Computed values

[LAK on r²SCAN geometries] low-density amorphous InGaZnO4 (4.75 g/cm³), Zn atom (bonded to 4 O at 1.91 to 2.13 Å), pristine, quenched model 2 (remark: such values missed their lab check; a learned potential made the glass): ⁶⁷Zn quadrupolar coupling constant C_Q = 23.5 MHz
[r2SCAN] amorphous oxide of In and Zn in the atomic ratio 1:1, Zn atom (bonded to 4 O; 3.68 Å from the defect) at an O vacancy holding one H (charge -1; as H on metal; the missing O was bonded to 1 In and 3 Zn; nearest metals Zn at 1.8 Å, Zn at 2.1 Å, In at 2.2 Å, Zn at 2.4 Å and Zn at 3.3 Å) (remark: such values missed their lab check; a learned potential made the glass; it may ionize in a larger cell; metals trap two of the electrons, and in HSE06 such forms are almost never as stable as charge +1): ⁶⁷Zn quadrupolar coupling constant C_Q = -14.2 MHz, asymmetry parameter η of the electric field gradient tensor = 0.64
[LAK on r²SCAN geometries] a-In–Ga–Zn–O with cation ratio In:Ga:Zn = 2:1:3, Zn atom (bonded to 4 O; 3.74 Å from the defect) at an O vacancy holding one H (charge +1; as H on metal; the missing O was bonded to 1 In and 2 Zn; nearest metals Zn at 2.0 Å, Zn at 2.2 Å, In at 2.5 Å, Zn at 3.0 Å and In at 3.1 Å) (remark: such values missed their lab check; a learned potential made the glass): ⁶⁷Zn quadrupolar coupling constant C_Q = 12.6 MHz
[LAK on r²SCAN geometries] amorphous oxide of In and Zn in the atomic ratio 1:2, Zn atom (bonded to 4 O; 3.57 Å from the defect) at an O vacancy holding one H (charge +1; as H on metal; the missing O was bonded to 3 In and 1 Zn; nearest metals Zn at 2.1 Å, In at 2.1 Å, In at 2.6 Å, In at 3.1 Å and In at 3.2 Å) (remark: such values missed their lab check; a learned potential made the glass; the sign means little, as η is near 1): ⁶⁷Zn quadrupolar coupling constant C_Q = -26.7 MHz
[HSE06 on r²SCAN geometries] a-In–Ga–Zn–O with cation ratio In:Ga:Zn = 5:1:6, Zn atom (bonded to 4 O; 3.68 Å from the defect) at an O vacancy holding one H (charge +1; as H on metal; the missing O was bonded to 2 In and 2 Zn; nearest metals Zn at 2.0 Å, In at 2.2 Å, Zn at 2.2 Å, In at 2.3 Å and Ga at 3.7 Å) (remark: such values missed their lab check; a learned potential made the glass): ⁶⁷Zn quadrupolar coupling constant C_Q = -17.9 MHz
[HSE06 on r²SCAN geometries] amorphous oxide of Ga and Zn in the atomic ratio 1:1, Zn atom (bonded to 3 O; 3.61 Å from the defect) at interstitial H (charge +1; as a hydroxyl; nearest metals Ga at 2.3 Å, Zn at 2.3 Å, Ga at 2.4 Å, Ga at 2.6 Å and Zn at 2.8 Å) (remark: such values missed their lab check; a learned potential made the glass): ⁶⁷Zn quadrupolar coupling constant C_Q = 43.8 MHz
[HSE06 on r²SCAN geometries] amorphous In-Ga-Zn oxide (In:Ga:Zn = 1:1:2), Zn atom (bonded to 3 O; to 4 O without the defect; 2.57 Å from the defect) at an O vacancy holding one H (charge -1; as H on metal; the missing O was bonded to 2 In and 2 Zn; nearest metals In at 1.7 Å, Zn at 1.9 Å, Zn at 2.0 Å, Zn at 2.6 Å and Zn at 3.3 Å) (remark: such values missed their lab check; a learned potential made the glass; it may ionize in a larger cell; metals trap two of the electrons, and in HSE06 such forms are almost never as stable as charge +1; includes a lasting rearrangement of the glass): ⁶⁷Zn quadrupolar coupling constant C_Q = 56.5 MHz
[r2SCAN] a-In–Ga–Zn–O with cation ratio In:Ga:Zn = 4:2:3, Zn atom (bonded to 4 O; 2.35 Å from the defect) at an O vacancy (charge +2; the missing O was bonded to 1 Ga and 2 Zn; nearest metals Zn at 2.0 Å, Ga at 2.1 Å, Zn at 2.3 Å, In at 3.5 Å and Ga at 3.6 Å) (remark: such values missed their lab check; a learned potential made the glass): ⁶⁷Zn quadrupolar coupling constant C_Q = 40.1 MHz, asymmetry parameter η of the electric field gradient tensor = 0.86